Simulation summary

With r2SCAN, we obtain for ZnBeS2 [Pmn21] a calculated least direct gap of 3.30 eV. Calculations on GdAu3O6 [P63mc, #186] with HSE06 yield a calculated least direct gap of 3.27 eV and a calculated band gap with spin-orbit coupling of 3.06 eV.